cesium gold bismuth phosphide (Cs4Au2BiP) [Amm2] was studied in r²SCAN+rVV10, where its volume equals 38.2 Å^3/atom.
Within DFT (r2SCAN), TiFeAl2 [F-43m] is found to have a volume of 13.7 Å^3/atom.
Within DFT (r2SCAN), yttrium magnesium ruthenium boride (Y2MgRu5B2) [P4/mbm] is found to have a volume of 14.5 Å^3/atom.
Within DFT (r2SCAN), nickel indium antimonide (Ni4InSb12) [Im-3] is found to have a λ at the reflectance dip of 650 nm and a reflectance at the dip of 57 %.
Within r²SCAN + SOC, SSeSr2 [R-3m] is found to have a valence-band split-off energy of 0.28 eV, an energy separation of the spin-split valence bands of 0.00 meV, a k-linear spin-splitting coefficient of the valence band of 0.00 eV Å, a spin splitting of the conduction band of 0.00 meV and a spin-splitting strength α in the conduction band of 0.00 eV Å.
Within DFT (r2SCAN), ruthenium monosilicide [Immm] is found to have a Ru 4d orbital occupancy per atom of 7.5, a Ru 4d-band center vs. E_F (occupied states) of -3.10 eV, a Si 3p orbital occupancy per atom of 2.6 and a Si 3p-band center vs. E_F (occupied states) of -4.92 eV.
cobalt iron oxide (Co3FeO8) [Cc] was studied in r²SCAN+U, where its effective density of states at the valence band edge at 300 K equals 3.8e+20 cm⁻³, its energy offset ΔE to the next same-spin valence band equals 0.00 eV and its energy spacing ΔE between the α- and β-spin valence-band tops equals 0.47 eV.
Within DFT (r2SCAN), francium mercury fluoride (Fr2Hg2F7) [C2/m] is found to have a formation energy of -2.01 eV per atom.
Within r²SCAN+rVV10, La5S6 [C2/m] is found to have a shortest La–S bond length of 2.91 Å.
barium tin molybdenum oxide (Ba3Sn2MoO9) [C2/m] was studied in r²SCAN+U, where its net magnetization equals 0.00 μ_B/atom.
magnesium bismuth hydride (Mg2BiH) [Pnma] was studied in DFT (r2SCAN), where its hole mass along the a-axis equals 0.15 mₑ, its hole effective mass along c equals 0.49 mₑ and its hole eff. mass (b direction) equals 0.70 mₑ.
BiCa4OP [I4mm] was studied in DFT (r2SCAN), where its zz component of the Bi electric-field-gradient tensor in its principal axis system equals -1.32 ×10²¹ V/m², its EFG asymmetry parameter η at the Bi site equals 0.00, its magnitude of the Bi quadrupole coupling constant equals 13.5 MHz, its highest-frequency Bi NQR line equals 2.24 MHz, its zz component of the P electric-field-gradient tensor in its principal axis system equals -1.41 ×10²¹ V/m² and its EFG asymmetry parameter η at the P site equals 0.00.